First-principles data

Formula; Symmetry; Case; Functional; Remark; γ_surf [J/m2]
Ca₃Ga₂Hf₂SiO₁₂; I4₁/acd, tetragonal; (1 0 0) facet; r2SCAN; may be polar; 1.66
CaLuHg6; P-6m2; (20-21) surface; r2SCAN; -; 0.62
HgZnTeS; R3m, rhombohedral; (011̄5) facet; r2SCAN; -; 0.35
Nb₂MoB₂; P4/mbm, tetragonal; (1 0 0) facet; r2SCAN; -; 3.65
ZnInON; Pca21; (010) surface; r²SCAN+rVV10; -; 1.10
Fe₃Rh; P4/mmm, tetragonal; (1 1 2) facet; r2SCAN; -; 2.58
UIr3B2; P6/mmm; (20-21) surface; r2SCAN; -; 2.00
Ba₃W₂O₉; R3̄c, rhombohedral; (011̄2) facet; r2SCAN; -; 0.45
NiPdTe; Pnma, orthorhombic; (1 1 1) facet, ISPIN = 1; r2SCAN; -; 0.79
Sc₃AsTe₂; C2/m, monoclinic; (1 0 1̄) facet; r²SCAN+rVV10; -; 0.66
Sr₂LuPaO₆; P2₁/c, monoclinic; (1 0 1̄) facet; r2SCAN; -; 1.23
MgCrO₄; Cmcm, orthorhombic; (0 1 0) facet, ISPIN = 1; r²SCAN+rVV10; -; 0.84
Pd₈In₂Sb; P4/mmm, tetragonal; (0 0 1) facet; r2SCAN; -; 1.47
Nd₂Pt₃Sn₅; Cmc2₁, orthorhombic; (1 0 0) facet; r2SCAN; -; 0.86
Rh₃CuAl₂; P4/mmm, tetragonal; (1 1 1) facet; r2SCAN; -; 2.36
LuWN₂; Pnma, orthorhombic; (1 0 1) facet; r²SCAN+rVV10; -; 2.60